Computed values

With PET-OMAD-S (machine-learned potential), we obtain for Pd₃S₂Te (space group R32, rhombohedral) (remark: doubtful: the cell and its end members may not have kept one structure) an energy relative to the composition-weighted average of PdTe and PdS in their P63/mmc forms of 49.74 meV atom⁻¹.